Calculated properties

C$_{6}$H$_{2}$N$_{2}$S$_{2}$ (No. 2) by r2SCAN+rVV10 shifted to the HSE06 gap => refractive index at 589 nm (at 40° from c) 1.59, refractive index at 589 nm (at 42° from a) 2.26, refractive index at 589 nm (at 38° from b) 2.48
IrPS (No. 29) by r2SCAN shifted to the HSE06 gap => refractive index at 589 nm (along a) 3.71, refractive index at 589 nm (along b) 3.73, refractive index at 589 nm (along c) 3.71
C10H8I2N2Zn (C2/c) by r2SCAN+rVV10 shifted to the HSE06 gap => refractive index at 589 nm (at 61° from c) 1.75, refractive index at 589 nm (along b) 1.97, refractive index at 589 nm (at 22° from a) 2.10
NpOCl2 (Immm) by r2SCAN+rVV10 shifted to the HSE06 gap => refractive index at 589 nm (along a) 2.03, refractive index at 589 nm (along b) 1.96, refractive index at 589 nm (along c) 1.83
YTi(PO$_{4}$)$_{2}$ (No. 5) by r2SCAN+U shifted to the HSE06 gap => refractive index at 589 nm (along b) 1.73, refractive index at 589 nm (at 32° from c) 1.76, refractive index at 589 nm (at 34° from a) 1.82
Rb$_{3}$Sm$_{2}$YTe$_{6}$ (No. 12) by r2SCAN+rVV10 shifted to the HSE06 gap => refractive index at 589 nm (perpendicular to the ab plane) 2.58, refractive index at 589 nm (along b) 2.86, refractive index at 589 nm (along a) 2.86
C10H10N8O6S (C2/c) by r2SCAN+rVV10 shifted to the HSE06 gap => refractive index at 589 nm (nearly perpendicular to the bc plane) 1.53, refractive index at 589 nm (along b) 1.91, refractive index at 589 nm (at 7° from c) 2.05
Th$_{2}$N$_{2}$Po (No. 139) by r2SCAN shifted to the HSE06 gap => refractive index at 589 nm (across c) 3.69, refractive index at 589 nm (along c) 3.11
Na$_{3}$PaCl$_{7}$ (No. 8) by r2SCAN+rVV10 shifted to the HSE06 gap => refractive index at 589 nm (at 26° from a) 1.68, refractive index at 589 nm (at 50° from c) 1.70, refractive index at 589 nm (along b) 1.70
Sr$_{3}$LaMn$_{2}$W$_{2}$O$_{12}$ (No. 4) by r2SCAN+U shifted to the HSE06 gap => refractive index at 589 nm (nearly perpendicular to the bc plane) 2.35, refractive index at 589 nm (along b) 2.36, refractive index at 589 nm (at 6° from c) 2.47
Li$_{3}$LaBi$_{2}$S$_{6}$ (No. 12) by r2SCAN shifted to the HSE06 gap => refractive index at 589 nm (perpendicular to the ab plane) 2.92, refractive index at 589 nm (along a) 3.05, refractive index at 589 nm (along b) 3.09
CsLaCuCl$_{5}$ (No. 15) by r2SCAN+rVV10 shifted to the HSE06 gap => refractive index at 589 nm (at 27° from c) 1.72, refractive index at 589 nm (at 48° from a) 1.78, refractive index at 589 nm (along b) 1.79
SrLaAgTe$_{2}$Se (No. 63) by r2SCAN+rVV10 shifted to the HSE06 gap => refractive index at 589 nm (along a) 3.24, refractive index at 589 nm (along b) 3.35, refractive index at 589 nm (along c) 3.07
InB$_{3}$O$_{6}$ (No. 5) by r2SCAN shifted to the HSE06 gap => refractive index at 589 nm (along b) 1.58, refractive index at 589 nm (at 26° from a) 1.59, refractive index at 589 nm (at 23° from c) 1.68
RbLuCoO$_{3}$ (No. 63) by r2SCAN+U shifted to the HSE06 gap => refractive index at 589 nm (along a) 1.90, refractive index at 589 nm (along b) 1.80, refractive index at 589 nm (along c) 1.92
Ba$_{2}$SrCaSe$_{4}$ (No. 10) by r2SCAN+rVV10 shifted to the HSE06 gap => refractive index at 589 nm (along b) 2.33, refractive index at 589 nm (along a) 2.33, refractive index at 589 nm (perpendicular to the ab plane) 2.35
C$_{15}$H$_{20}$N$_{2}$O$_{3}$ (No. 9) by r2SCAN+rVV10 shifted to the HSE06 gap => refractive index at 589 nm (along b) 1.53, refractive index at 589 nm (at 10° from a) 1.81, refractive index at 589 nm (nearly perpendicular to the ab plane) 1.98
Ba$_{2}$MgHfSe$_{5}$ (No. 36) by r2SCAN+rVV10 shifted to the HSE06 gap => refractive index at 589 nm (along a) 2.94, refractive index at 589 nm (along b) 2.78, refractive index at 589 nm (along c) 2.60
CsZnScTe2Se (Cmcm) by r2SCAN+rVV10 shifted to the HSE06 gap => refractive index at 589 nm (along a) 3.28, refractive index at 589 nm (along b) 2.75, refractive index at 589 nm (along c) 2.99
NaSCN·2H$_{2}$O (No. 2) by r2SCAN+rVV10 shifted to the HSE06 gap => refractive index at 589 nm (at 31° from b) 1.53, refractive index at 589 nm (at 24° from a) 1.54, refractive index at 589 nm (at 34° from c) 1.94
Li3US4 (I4/mmm) by r2SCAN shifted to the HSE06 gap => refractive index at 589 nm (across c) 2.71, refractive index at 589 nm (along c) 2.86
CdCo$_{4}$O$_{8}$ (No. 12) by r2SCAN+U shifted to the HSE06 gap => refractive index at 589 nm (nearly perpendicular to the ab plane) 2.35, refractive index at 589 nm (along b) 2.84, refractive index at 589 nm (at 4° from a) 2.91
Cs$_{2}$KAlP$_{2}$ (No. 72) by r2SCAN+rVV10 shifted to the HSE06 gap => refractive index at 589 nm (along a) 2.85, refractive index at 589 nm (along b) 2.73, refractive index at 589 nm (along c) 2.81
Bi$_{4}$(BO$_{3}$)$_{4}$(O$_{2}$) (No. 2) by r2SCAN shifted to the HSE06 gap => refractive index at 589 nm (at 39° from b) 1.87, refractive index at 589 nm (at 41° from a) 1.93, refractive index at 589 nm (at 35° from c) 1.96
C$_{12}$H$_{20}$N$_{2}$O (No. 4) by r2SCAN+rVV10 shifted to the HSE06 gap => refractive index at 589 nm (at 19° from a) 1.62, refractive index at 589 nm (along b) 1.72, refractive index at 589 nm (at 34° from c) 1.84
C$_{12}$H$_{10}$Br$_{2}$ (No. 15) by r2SCAN+rVV10 shifted to the HSE06 gap => refractive index at 589 nm (along b) 1.74, refractive index at 589 nm (at 13° from c) 2.04, refractive index at 589 nm (at 18° from a) 2.19
cerium tetrabromide (CeBr$_{4}$) (No. 12) by r2SCAN+rVV10 shifted to the HSE06 gap => refractive index at 589 nm (along c) 2.75, refractive index at 589 nm (perpendicular to the bc plane) 3.08, refractive index at 589 nm (along b) 3.52
CuGa$_{2}$Se$_{3}$Cl (No. 8) by r2SCAN+rVV10 shifted to the HSE06 gap => refractive index at 589 nm (at 3° from a) 2.64, refractive index at 589 nm (along b) 2.72, refractive index at 589 nm (nearly perpendicular to the ab plane) 2.83
tetragonal Rb₂WBr₂F₄ (I4/mmm) by r2SCAN+U+rVV10 shifted to the HSE06 gap => refractive index at 589 nm (across c) 1.68, refractive index at 589 nm (along c) 1.88
FrRh$_{5}$S$_{8}$ (No. 12) by r2SCAN shifted to the HSE06 gap => refractive index at 589 nm (at 19° from c) 4.14, refractive index at 589 nm (at 35° from a) 4.65, refractive index at 589 nm (along b) 5.95
CrV$_{2}$O$_{5}$ (No. 9) by r2SCAN+U shifted to the HSE06 gap => refractive index at 589 nm (along c) 3.01, refractive index at 589 nm (along b) 3.13, refractive index at 589 nm (perpendicular to the bc plane) 4.27
Ba$_{2}$OF$_{2}$ (No. 72) by r2SCAN shifted to the HSE06 gap => refractive index at 589 nm (along a) 1.62, refractive index at 589 nm (along b) 1.65, refractive index at 589 nm (along c) 1.66